{"formula": "Ti4CNF4", "sg": "P2/m", "xc": "GGA-PBEsol", "calculated density [g/cm³]": 4.12, "density of states at the Fermi level [per eV per atom]": 0.25}